Computed values

Compound & Case & Functional & Remark & ΔE$_B$(O 1s, initial state) with respect to the pristine-film O average [eV] & Initial-state chemical shift of the O 1s XPS binding energy from the same atom's defect-free value [eV] \\
\hline
a-InGaZnO$_4$ & O atom (bonded to 1 In, 1 Ga and 2 Zn; 3.28 Å from the defect) at interstitial H (charge +1; as a hydroxyl; nearest metals Zn at 2.5 Å, Ga at 2.5 Å, In at 2.6 Å, In at 3.4 Å and In at 3.4 Å) & r2SCAN & not checked against measurements; a learned potential made the glass; without the cell's charged background, about 0.2 eV higher per unit of positive charge; with the core hole its sign may differ & 0.18 & 0.39 \\